Calculated properties

With DFT-HSE06, we obtain for molecular O₂ trapped interstitially in an amorphous In/Ga/Zn oxide, In:Ga:Zn = 1:1:4 (adjacent to a void, where the charge 0 state is a triplet O₂ molecule with one O bound to Zn (2.38 Å) and one bound to no metal) (remark: a learned potential made the glass; not checked against measurements, and a related check on crystals missed; one site in one model) an effective U of the defect of 0.27 eV. Calculations on amorphous indium zinc oxide (5:1 In:Zn) with one O replaced by N (mean of the values at the individual sites) with DFT-r2SCAN (remark: a learned potential made the glass; not checked against measurements, and a related check on crystals missed; a single hole may be bound too weakly) yield an effective U of the defect of 0.27 eV. Calculations on substitutional silicon on the carbon site in the vicinity of the polar-face 4H-SiC/SiO₂ interface (interface 1: SiO₂ on Si-face 4H-SiC(0001), depth in SiC: 6.4 Å, nearest neighbors of site: 4 Si) with HISS (remark: one site in one model; the same calculation in HSE06 missed its lab check) yield an effective U for charge state +1 of 0.68 eV. With HISS, we obtain for amorphous indium zinc oxide (1:5 In:Zn) with one O replaced by N (on a fourfold-coordinated O site with Zn neighbors at 1.96, 1.99, 2.01 and 2.09 Å in the defect-free host) (remark: a learned potential made the glass; not checked against measurements, and a related check on crystals missed; a single hole may be bound too weakly; one site in one model) an effective U of the defect of -0.21 eV. Calculations on interstitial H near the interface of amorphous Al2O3 on amorphous SiO2 (0.3 Å into the amorphous SiO2 from interface 2, bonded to 1 O at charge +1, bonded to 1 Al at charge -1) with HISS (remark: one site in one model; the H stays a proton, with its electrons on the stack's own atoms; the same calculation in HSE06 missed its lab check) yield an effective U for charge state 0 of -2.74 eV. Calculations on a peroxide center from intrinsic hole trapping in amorphous In₂O₃ (q = +2) (on atoms up to a few Å from a valence-band-edge O atom initially bound to In (2.09 Å), In (2.15 Å) and In (2.25 Å)) with HISS (remark: a learned potential made the glass; not checked against measurements, and a related check on crystals missed; a single hole may be bound too weakly; one site in one model; includes a lasting rearrangement of the glass) yield an effective U of the defect of -0.61 eV. Calculations on the hydrogen interstitial (H_i) in the vicinity of the Si(001)–SiO₂ interface (structural model 2) (bonded to 2 Si (charge +1) or 1 Si (charge -1), 0.1 Å into Si from interface 2) with DFT-HSE06 (remark: one site in one model; this method missed its lab check) yield an effective U for charge state 0 of 0.55 eV. Calculations on interstitial O near the interface of amorphous Al2O3 on amorphous InGaZn4O7 (2.3 Å into the amorphous Al2O3 from interface 2, bonded to 3 Al at charge 0, bonded to 3 Al at charge -2) with DFT-r2SCAN (remark: one site in one model; the defect moves or rebonds away from this site; not converged with the cell's size; the same calculation in HSE06 missed its lab check) yield an effective U for charge state -1 of -0.13 eV. With DD-PBE0, we obtain for N on O's site in amorphous In-Zn oxide (In:Zn = 2:1) (at an O site originally bonded to Zn at 2.09 Å, In at 2.15 Å, In at 2.17 Å, In at 2.21 Å) (remark: a learned potential made the glass; not checked against measurements, and a related check on crystals missed; a single hole may be bound too weakly; one site in one model) an effective U of the defect of -0.38 eV. With HSE06 (relaxed in HSE06), we obtain for molecular O₂ trapped interstitially in an amorphous In/Ga/Zn oxide, In:Ga:Zn = 1:4:1 (site bordering a void, geometry at charge 0: spin-triplet O₂, both O atoms without metal bonds) (remark: a learned potential made the glass; not checked against measurements, and a related check on crystals missed; one site in one model) an effective U of the defect of 0.30 eV. With TASK, we obtain for a Ge dangling bond with mixed back-bonding (two Si, one Ge) near SiO₂-covered relaxed Si₀.₂₅Ge₀.₇₅(001) (at a depth of 0.9 Å in the Si₀.₂₅Ge₀.₇₅ from interface 1) (remark: one site in one model; the same calculation in HSE06 failed its lab check on Si and SiC) an effective U for charge state 0 of 0.74 eV. Calculations on N on O's site in amorphous InGaZnO4 (cooled at 270 K/ps) (at an O site originally bonded to Ga at 1.84 Å, Zn at 2.05 Å, In at 2.14 Å, Zn at 2.18 Å) with HISS (remark: a learned potential made the glass; not checked against measurements, and a related check on crystals missed; a single hole may be bound too weakly; one site in one model) yield an effective U of the defect of 0.43 eV. With HISS, we obtain for amorphous Ga-Zn-O (Ga:Zn = 5:1) containing one interstitial O₂ molecule (site bordering a void, geometry at charge 0: spin-triplet O₂, both O atoms without metal bonds) (remark: a learned potential made the glass; not checked against measurements, and a related check on crystals missed; one site in one model) an effective U of the defect of 0.44 eV. Calculations on H_i point defect near the interface of a-HfO₂ on a-SiO₂ (on the a-HfO₂ side, 4.0 Å from interface 2, bonds: 1 O at charge +1, 3 Hf at charge -1) with DFT-HSE06 (remark: one site in one model; the H stays a proton, with its electrons on the stack's own atoms; not converged with the cell's size; its depth differs with its charge; this method missed its lab check) yield an effective U for charge state 0 of -2.00 eV. With HSE06 (relaxed in HSE06), we obtain for a-Ga-Zn-O (Ga:Zn = 1:2) containing an O_i defect (peroxide site, bond lengths at q = 0: O(1)–Ga 1.95 Å, O(1)–Zn 2.07 and 2.25 Å, O(2)–Zn 2.07 and 2.09 Å) (remark: a learned potential made the glass; not checked against measurements, and a related check on crystals missed; one site in one model) an effective U of the defect of -0.23 eV. Calculations on interstitial H near the interface of amorphous Al2O3 on amorphous In3GaZn2O8 (2.8 Å into the amorphous In3GaZn2O8 from interface 1, bonded to 1 O at charge +1, bonded to 1 In + 1 Zn at charge -1) with HISS (remark: one site in one model; its depth differs with its charge; the same calculation in HSE06 missed its lab check) yield an effective U for charge state 0 of -3.78 eV.